First-principles data

Compound  Space group  Functional  Result
Cr3C2  No. 63  r²SCAN  elastic constant C44 157 GPa; elastic constant C55 123 GPa; elastic constant C66 160 GPa
Co2S3  No. 167  r²SCAN  calculated minimum vertical gap between the valence and conduction bands 0.27 eV
RbNaMgBr4  No. 11  r2SCAN+rVV10  mean Bader atomic volume of rubidium 29.3 Å3; mean Bader atomic volume of sodium 10.6 Å3; mean Bader atomic volume of magnesium 6.2 Å3; mean Bader atomic volume of bromine 44.6 Å3
PdSe2O5  No. 15  GW (G₀W₀@r2SCAN)  calculated minimum vertical gap between the valence and conduction bands 2.97 eV; quasiparticle residue at the top of the valence band 0.73; quasi-particle pole strength at the conduction band bottom 0.75; calculated band gap including spin-orbit coupling 2.95 eV; calculated SOC-corrected minimum direct gap 2.95 eV
Mg2CoSn2  P21/m  r²SCAN  calculated energy band gap 0.0 eV
Ba2RhZrO6  No. 225  r²SCAN  mean Bader atomic volume of barium 21.3 Å3; mean Bader atomic volume of rhodium 10.7 Å3; mean Bader atomic volume of zirconium 9.8 Å3; mean Bader atomic volume of oxygen 12.3 Å3
La4Mg3Rh2  No. 10  r²SCAN  unscreened Drude plasma frequency ħω_p 2.64 eV; unscreened plasma energy (minimum over polarisation directions) 1.92 eV; lowest bulk plasmon energy 11.30 eV; LSPR quality factor −ε′/ε″ (λ = 633 nm) 0.26; percentage of solar radiation absorbed by an opaque slab 41 %; visible light transmission (VLT) through a 10 nm film 30 %
C12H18Cl2N2O2  P-1  r2SCAN+rVV10  Pugh's ductility index (B/G) 2.41; longitudinal sound velocity v_L 3.92 km s⁻¹; transverse acoustic velocity 2.03 km s⁻¹; average sound velocity 2.27 km s⁻¹; Θ_D 321 K; κ_L,min 1.0 W/(m K)